Calculated properties

## Y2TiAlN (P4/mmm)
DFT-r2SCAN results
unscreened Drude plasma energy: 2.11 eV
minimum unscreened ħω_p over polarizations: 1.86 eV
lowest plasmon frequency: 13.90 eV
opaque-surface solar absorptance α_sol: 51 %
visible light transmittance of a 10 nm film: 26 %
width of the hyperbolic region: 0.00 eV

## β-LiAg (Pm-3m, #221)
DFT-r2SCAN results
Li–Ag nearest-neighbor distance: 2.72 Å

## CuInHfTe3 (Pnma, #62)
r2SCAN+rVV10 results
avg. Bader charge (Cu): 0.15 e
avg. Bader charge (In): 0.60 e
avg. Bader charge (Hf): 1.79 e
avg. Bader charge (Te): -0.85 e

## Tl2WI2Cl4 (C2/m, #12)
r2SCAN+U+rVV10 results
valence-band hole effective mass at an angle of 2° to c: 0.43 m₀
hole eff. mass (b direction): 4.0 m₀
hole eff. mass (2° from bc-plane normal): 12 m₀

## Rb3Sb2I6Cl3 (P-3m1, #164), Mössbauer hyperfine parameters of 121Sb
r2SCAN+rVV10 results
chemical isomer shift of antimony with respect to InSb: -8.21 mm/s
antimony nuclear quadrupole coupling e²Qq: 2.08 mm/s
zz component of the Sb electric-field-gradient tensor in its principal axis system: -4.74 ×10²¹ V/m²
EFG asymmetry (Sb): 0.00

## Tl2YUS4 (P2/m, #10)
r2SCAN+rVV10 results
m_e* (18° from c*): 0.75 m₀
electron effective mass along [010]: 1.5 m₀
electron mass 18° off the a-axis: 1.8 m₀

## BaSr3Zn8 (P3m1, #156)
DFT-r2SCAN results
rigidity modulus: 20.3 GPa
tensile modulus: 51.6 GPa
transverse contraction ratio: 0.27
mass per unit volume: 5.57 g cm⁻³
inverse volume compressibility: 36.7 GPa
universal elastic anisotropy (A_U): 0.44

## half-Heusler MgAuSn
DFT-r2SCAN results
ε_1 at 633 nm: -4.0
imaginary part of the dielectric function at 633 nm: 3.0

## KGdSiS4 (P21, #4), Mössbauer hyperfine parameters of 155Gd
r2SCAN+rVV10 results
isomer shift δ at the Gd site referred to a source embedded in SmPd3: 0.56 mm/s
gadolinium nuclear quadrupole coupling e²Qq: -3.42 mm/s
zz component of the Gd electric-field-gradient tensor in its principal axis system: -7.78 ×10²¹ V/m²
EFG asymmetry (Gd): 0.92

## Hf2TiIr2In3 (Amm2)
DFT-r2SCAN results
ε_1 at 633 nm: 1.5
imaginary part of the dielectric function at 633 nm: 29

## CsAg2SbCl6 (R3, #146)
r2SCAN+rVV10 shifted to the HSE06 gap results
RI (long-wavelength limit): 1.96
high-frequency dielectric constant: 3.86
index of refraction at 589 nm: 2.03
static electronic birefringence: 0.025
optical anisotropy Δn (589 nm): 0.033
Abbe value: 19

## Ba2Pd4AgSn3 (P-4m2, #115)
DFT-r2SCAN results
width of the hyperbolic region: 0.00 eV
average interband ε₂ between 800 and 2500 nm: 32

## Ti3Ta2Nb2 (C2/m, #12)
DFT-r2SCAN results
average Bader volume of Ti: 12.9 Å^3
average Bader volume of Ta: 21.9 Å^3
average Bader volume of Nb: 20.6 Å^3

## BaNiCuSi (P-6m2, #187)
DFT-r2SCAN results
CIELAB lightness L*: 76
CIELAB a* (+ red, − green): -2
b* value: 11
CIELAB chroma C*: 11

## Zr3CoIn (C2/m, #12)
DFT-r2SCAN results
rigidity modulus: 36.7 GPa
tensile modulus: 98.3 GPa
transverse contraction ratio: 0.34
mass per unit volume: 7.27 g cm⁻³
inverse volume compressibility: 99.7 GPa
universal elastic anisotropy (A_U): 1.1

## KLiZnS2 (I-4m2)
DFT-r2SCAN results
elastic modulus c11: 87.1 GPa
elastic modulus c12: 9.0 GPa
elastic modulus c13: 15.0 GPa
elastic modulus c33: 56.3 GPa
elastic modulus c44: 10.0 GPa
elastic modulus c66: 23.1 GPa